[r²SCAN] α-quartz SiO2 (space group P3221), F on O's site next to F on O's site: metastable trap level E_t − E_v (2+/+) = 3.84 eV, metastable trap level E_t − E_v (+/0) = 1.19 eV, metastable trap level E_t − E_v (0/-) = 6.75 eV, metastable trap level E_t − E_v (-/2-) = 5.69 eV
[HSE] cubic Y2O3, vacancy-F pair (VY–FO): metastable trap level E_t − E_v (0/-) = 1.54 eV, metastable trap depth E_c − E_t (0/-) = 4.11 eV, metastable trap level E_t − E_v (-/2-) = 1.39 eV, metastable trap depth E_c − E_t (-/2-) = 4.27 eV